First-principles data

[r²SCAN] B2 YMg (Pm-3m), neutral Y vacancy, Y-rich: formation energy without structural relaxation = 2.11 eV
[r²SCAN with HSE06 band edges] Ti4Lu2O11 (C2/c, No. 15), V(Ti) center, Wyck. 8f, x/a = 0.03, y/b = 0.48, z/c = 0.4: unpaired electron count at charge +2 = 0.00, unpaired electron count at charge +1 = 1, unpaired electron count at charge 0 = 0.00, unpaired electron count at charge -1 = 1, unpaired electron count at charge -2 = 0.00, unpaired electron count at charge -4 = 0.00
[r²SCAN with HSE06 band edges] Ag2TeS3 (Cc), interstitial H, in the growth that favours it most (remark: further charges may be stable): ΔHf (EF = E_VBM + Eg/2) = 1.19 eV
[DD-RSH-CAM] BaGeTeO6 (P-6c2, No. 188), Ge(Te) center: trap level Et − Ev (+/−) = 2.80 eV, trap depth Ec − Et (+/−) = 4.18 eV, trap level Et − Ev (−/2−) = 4.00 eV, trap depth Ec − Et (−/2−) = 2.98 eV
[r²SCAN+U] Mn3CrP6O24 (R3, No. 146): saturation magnetic polarisation Js = 0.26 T
[r²SCAN with HSE06 band edges] AlInAg2O4 (P-3m1, No. 164), In(Ag) center (remark: further charges may be stable): trap level Et − Ev (2+/+) = 0.94 eV, trap depth Ec − Et (2+/+) = 1.10 eV, trap level Et − Ev (+/0) = 1.34 eV, trap depth Ec − Et (+/0) = 0.70 eV
[HSE] TiBa4N4 (P-1, No. 2), N(i) center: trap level Et − Ev (+/0) = 0.55 eV, trap depth Ec − Et (+/0) = 1.12 eV, trap level Et − Ev (0/−) = 1.01 eV, trap depth Ec − Et (0/−) = 0.67 eV
[r²SCAN+rVV10] C8H18Cu3N12O6S2 (001) (P-1, No. 2), top layer H, then H, H, C and N, from the bulk band edges: ionization potential = 5.3 eV
[r²SCAN] bixbyite yttria, H(i)-Si(Y) complex (remark: Si_Y–H_i(-2) has rearranged away from the named sites): trap level Et − Ev (0/2−) = 4.14 eV
[r²SCAN] Cr2Ag2GeS6 (010) (C2/m, No. 12), top layer half a plane of GeS2, then AgCr: magnetic moment within the atomic spheres of the uppermost Cr atoms = 2.74 μ_B
[HSE] Sr2GaTaO6 (strontium gallium tantalate) (I4/m, No. 87), Ga(Sr) center: trap level Et − Ev (+/−) = 2.93 eV, trap depth Ec − Et (+/−) = 2.73 eV
[r²SCAN] Nb2Ba4O9 (10-14) (P63/m, No. 176), top layer 3 O, then NbO2, from the bulk band edges: ionization potential = 5.2 eV
[r²SCAN] Al13Os4 (71-2) (C2/m, No. 12), top layer Al13Os4, then Al13Os4: average surface stress (fxx + fyy)/2 (positive in tension) = 1.9 N/m
[r²SCAN with HSE06 band edges] γ-silicon nitride (Fd-3m, No. 227), O(N) center, growth conditions giving the lowest defect formation energy: ΔHf (EF = E_VBM + Eg/2) = 1.00 eV
[r²SCAN] L21 MnCo2Ge: Co–Ge nearest-neighbor distance = 2.46 Å, Co–Mn nearest-neighbor distance = 2.46 Å
[r²SCAN] Sr2MgWO6 (I4/m), (101) surface, ending in half a plane of Mg over O, from the bulk band edges: ionization potential = 4.6 eV
[HSE] cubic calcium fluoride, F(i)-V(Ca) complex (remark: v_Ca–F_i(-3) may not be converged): complex binding energy (energy cost of separating the pair) for V(Ca)′′ + F(i)′ -> (V(Ca)-F(i))′′′ = -0.78 eV
[r²SCAN] orthorhombic CoMnSi (100) (Pnma, No. 62), top layer Mn, then Co: average surface stress (fxx + fyy)/2 (positive in tension) = -1.0 N/m
[r²SCAN with HSE06 band edges] CaGaO4B (Ccc2, No. 37), Li(Ca) center: unpaired electron count at charge +1 = 0.00, unpaired electron count at charge 0 = 1, unpaired electron count at charge -1 = 0.00
[r²SCAN] Si (silicon), Si(i) center: trap level Et − Ev (2+/0) = 0.44 eV, trap level Et − Ev (0/−) = 0.83 eV
[r²SCAN] ZnTi2C (0001) (P63/mmc, No. 194), top layer Ti, then C and, on the other side, top layer Zn, then Ti: avg. surface energy γs = 1.80 J/m^2, mean direction-averaged surface stress (tensile positive) = 0.8 N/m
[HSE] V2FeSe4 (20-1) (Cm, No. 8), top layer Se, then Se and Fe, from the bulk band edges: conduction band minimum below the vacuum level = 5.4 eV
[HSE] monoclinic zirconium dioxide (P21/c, No. 14), Hf(Zr)-Cl(O) complex: metastable trap level Et − Ev (2+/+) = 0.37 eV, metastable trap depth Ec − Et (2+/+) = 4.83 eV
[HSE] BiYO3 (Pnma, No. 62), Zr(Y) center: trap level Et − Ev (+/−) = 2.68 eV, trap depth Ec − Et (+/−) = 1.27 eV